Simulation summary

r2SCAN predicts that a (010) slab of Pt$_2$B (Fddd) (10.7 Å thick film) has a work function of 5.4 eV.
HISS gives a (10-11) film of Cr8Ru5 (about 8 Å thick) a work function of 4.6 eV.
r2SCAN+SOC predicts that the (100) surface of Y4SiSe3 (I4/mmm) (11.4 Å film) (remark: doubtful) has a work function of 2.8 eV.
r2SCAN gives a (001) slab of SnGaMn (I4/mmm) (18.3 Å thick film) (remark: doubtful) a work function of 4.7 eV.
PBEsol gives a (10-10) slab of Nb$_2$ZrCN$_2$ (P-3m1) (10.9 Å thick film) a work function of 4.1 eV.
r2SCAN predicts that a (100) film of Co3PtPd2 (about 11 Å thick (on the ordered crystal's own axes), with Ni for the outermost Pd) has a work function of 4.5 eV.
r2SCAN gives the (11-20) surface of Zr2W2C3 (R-3m) (6.3 Å film) a work function of 3.4 eV.
PBEsol predicts that a slab cut parallel to the (0001) plane of PdCo (approx. thickness: 8 Å, orientation: {111} (parent cubic basis), substitution: Ag for outermost Pd) has a work function of 4.7 eV.
r2SCAN predicts that a (100) slab of Au$_6$Zr$_2$Sc (C2/m) (6.5 Å thick film) has a work function of 3.7 eV.
HISS+SOC gives a (100) slab of AlZn$_2$BaGe (I4mm) (6.7 Å thick film) a work function of 3.5 eV.
HSE06 predicts that a (100) slab of Y$_3$PSb$_2$ (I4/mmm) (10.5 Å thick film) has a work function of 3.9 eV.
HSE06 predicts that a (100) slab of MnSrGe (P4/nmm) (4.0 Å thick film) (remark: doubtful) has a work function of 3.3 eV.